Calculated properties

Calculations on the reaction SbH3(g) → SbH2* + H* (dissociative adsorption) at the two atoms of one dimer (bare Si and bare Si) on H-terminated Si(001)-(2×1) except at the reaction site (2.36 nm² simulation cell) with transition-state theory on HSE06-D3(BJ)//r2SCAN+rVV10 with a CCSD(T) cluster correction (remark: r2SCAN+rVV10 missed its lab check on barriers) yield a decadic logarithm of the rate per available site in 1/s, from the gas phase over the barrier, at 1 Torr and 400 °C of 4.2, a decadic logarithm of the rate per available site in 1/s, from the gas phase over the barrier, at 1 Torr and 600 °C of 3.9, a decadic logarithm of the rate per available site in 1/s, from the gas phase over the barrier, at 1 Torr and 800 °C of 3.8, a decadic logarithm of the rate per available site in 1/s, from the gas phase over the barrier, at 1 Torr and 1000 °C of 3.7, a log10 of the rate constant in s⁻¹ from the adsorbed state at 400 °C of 9.4 and a log10 of the rate constant in s⁻¹ from the adsorbed state at 600 °C of 10.2.

Calculations on the reaction O-H* + Si2H6 → O-SiH2(SiH3)* + H2 (first ligand exchange) on α-cristobalite SiO2(101) with 4.9 single silanols per nm² (1.63 nm² cell) with transition-state theory on rev-vdW-DF2//r2SCAN+rVV10 (remark: r2SCAN+rVV10 missed its lab check on barriers) yield a decadic logarithm of the rate of passage over the barrier (s⁻¹ per empty site) starting from gas at 1 Torr and 100 °C of -15.6, a decadic logarithm of the rate of passage over the barrier (s⁻¹ per empty site) starting from gas at 1 Torr and 200 °C of -12.0, a decadic logarithm of the rate of passage over the barrier (s⁻¹ per empty site) starting from gas at 1 Torr and 300 °C of -9.6, a decadic logarithm of the rate of passage over the barrier (s⁻¹ per empty site) starting from gas at 1 Torr and 400 °C of -8.0, a log10 of the rate constant (s⁻¹) for reaction from the adsorbed state at 100 °C of -9.2 and a log10 of the rate constant (s⁻¹) for reaction from the adsorbed state at 200 °C of -4.8.